Calculated properties

formula, case, method, remark, Arrhenius activation energy of the reaction from the adsorbed state (400 °C) [eV], log10 of the prefactor of the reaction from the adsorbed state in s⁻¹ (400 °C), log10 of the rate constant of the reaction from the adsorbed state in s⁻¹ (400 °C), log10 of the reverse rate constant in s⁻¹ (400 °C), log10 of the reaction probability per collision (400 °C)
amorphous SiO2 with 4.1 OH per nm², "reaction O-H* + MoOF4 → O-MoOF3* + HF at a full inhibitor layer of bis(dimethylamino)dimethylsilane (bound by SiMe2(NMe2)2 + H* → SiC4H12N* + C2H7N; 2.1 per nm²), 1.45 nm² cell, gas at 10 Pa", transition-state theory on r2SCAN+rVV10, not checked against measurements; one patch of a glass that a learned potential made; the slab has a lower form; with estimated vibrations, 1.19, 13.2, 4.3, 11.1, -5.6